Simulation summary

Within r2SCAN+rVV10, Ni substituting for Co (site 2 of 2) in TaWCo6 (space group P-6m2) (16.7% Ni) is found to have a density of states within about 0.4 eV of the Fermi level of 0.612 states/eV per atom, a spin polarisation near the Fermi level of -10.17 %, a net spin moment of the cell of 3.084 μB and a largest spin moment on one atom of 0.896 μB.
Pd2Pt4Ge3 (space group Amm2) was studied in DFT-PBE, where its density of states within about 0.4 eV of the Fermi level equals 0.225 states/eV per atom.
Within DFT-PBEsol, a neutral O vacancy defect (next to 1 Nb and 2 V) in NbVO₄ (space group I4₁md, no. 109) (36-atom cell) is found to have a density of states within about 0.4 eV of the Fermi level of 0.447 states/eV per atom, a spin polarisation near the Fermi level of 46.59 %, a net spin moment of the cell of 11.44 μB and a largest spin moment on one atom of 1.387 μB.
A neutral Sc-on-Co antisite in ScZrCo4 (space group F-43m) (24-atom cell) was studied in revPBE, where its density of states within about 0.4 eV of the Fermi level equals 1.193 states/eV per atom.
Within DFT-PBE, Si₂C (disilicon carbide) (space group Fd-3m, no. 227) (remark: doubtful) is found to have a density of states within about 0.4 eV of the Fermi level of 0.292 states/eV per atom.
A15 Cr₃Ge was studied in DFT-PBEsol, where its density of states within about 0.4 eV of the Fermi level equals 0.741 states/eV per atom.
Ru-site Li in full-Heusler TiRu₂Al (1 in 16) was studied in DFT-PBE (remark: doubtful), where its density of states within about 0.4 eV of the Fermi level equals 0.631 states/eV per atom.
The (10-10) face of WN (tungsten mononitride) (space group P6₃mc, no. 186) (5.1 Å film) was studied in DFT-PBE (remark: doubtful), where its density of states within about 0.4 eV of the Fermi level equals 0.798 states/eV per atom.
LaPd₅ (space group P6/mmm, no. 191) was studied in DFT-PBE, where its density of states within about 0.4 eV of the Fermi level equals 0.718 states/eV per atom.
WTi₃Si₃Ge (space group Pm, no. 6) was studied in DFT-PBE, where its density of states within about 0.4 eV of the Fermi level equals 0.589 states/eV per atom.
C substituting for N in Hf3ZnN (space group Cmcm) (1 in 6) was studied in DFT-PBE, where its density of states within about 0.4 eV of the Fermi level equals 0.597 states/eV per atom.
Rh-site Ag in RhCo (space group R-3m, no. 166) (1 in 16) was studied in DFT-PBE, where its density of states within about 0.4 eV of the Fermi level equals 1.363 states/eV per atom, its spin polarisation near the Fermi level equals -35.27 %, its net spin moment of the cell equals 37.92 μB and its largest spin moment on one atom equals 1.964 μB.
Within DFT (LDA), Tl-site Ga in TlPb (space group R-3m, no. 166) (6.25% Ga) is found to have a density of states within about 0.4 eV of the Fermi level of 0.385 states/eV per atom.
ordered Hf₀.₈₇₅Zr₀.₁₂₅N (space group P-6m2, no. 187) was studied in revPBE, where its density of states within about 0.4 eV of the Fermi level equals 0.238 states/eV per atom.
In-site Zn in ordered Al₀.₅In₀.₅ (space group P4/mmm, no. 123) (1 in 16) was studied in DFT-r2SCAN, where its density of states within about 0.4 eV of the Fermi level equals 0.415 states/eV per atom.
Within DFT-PBEsol, B2 LiMg is found to have a density of states within about 0.4 eV of the Fermi level of 0.413 states/eV per atom.
Fe-site Al in FeCoSi₄ (space group R-3m, no. 166) (1 in 4) was studied in DFT (LDA), where its density of states within about 0.4 eV of the Fermi level equals 0.445 states/eV per atom.
Al₅GaAs₃I₃ (space group Cm, no. 8) was studied in rVV10, where its density of states within about 0.4 eV of the Fermi level equals 0.210 states/eV per atom.
Within DFT-r2SCAN, PtSTe (space group P3m1, no. 156) is found to have a density of states within about 0.4 eV of the Fermi level of 0.234 states/eV per atom.
Ta substituting for Nb in Nb2CS2 (space group R-3m) (25% Ta) was studied in DFT (LDA), where its density of states within about 0.4 eV of the Fermi level equals 0.286 states/eV per atom.
Zr-site Ta in ordered Hf₀.₄Zr₀.₂Ti₀.₄N (space group R3m, no. 160) (1 in 4) was studied in DFT-PBE, where its density of states within about 0.4 eV of the Fermi level equals 0.334 states/eV per atom.
Ru substituting for Co in Co2ZrSi2 (space group I4/mmm) (1 in 10) was studied in DFT-PBEsol, where its density of states within about 0.4 eV of the Fermi level equals 0.558 states/eV per atom.
Within DFT-PBEsol, Si substituting for Ga (site 2 of 2) in GaB2As3 (space group P3m1) (25% Si) is found to have a density of states within about 0.4 eV of the Fermi level of 0.227 states/eV per atom.
Within rVV10, Ge3Bi2Te6 (space group Cm) is found to have a density of states within about 0.4 eV of the Fermi level of 0.208 states/eV per atom.